{"compound": "Mo", "space_group": "Im-3m", "system": "Ti-S pair (Ti on Mo's site and S on Mo's site), 108-site supercell", "method": "r²SCAN", "remark": "this method missed its lab check on indium's pairs in Cu and Ag", "E_b of the most stable configuration found (E_b > 0 for attraction) [eV]": 0.092}
{"compound": "Ru (ruthenium)", "space_group": "P6_3/mmc", "system": "interstitial B paired with interstitial H, supercell of 96 sites, d(B–H) = 5.15 Å, no host neighbors in common, CN(B–Ru) = 6, CN(H–Ru) = 6", "method": "PBEsol on rescaled r²SCAN geometries", "remark": "not checked against measurements", "binding energy (positive for attraction) [eV]": -0.007}